First-principles data

PBE predicts that a two-dimensional structure of TaWS4 in Cm (2 layers thick) has a work function of 5.65 eV.
SevenNet-0 (machine-learned potential) predicts that Ge2Bi2S2Te3 in Cm has a volume per atom of 30.7 Å^3/atom.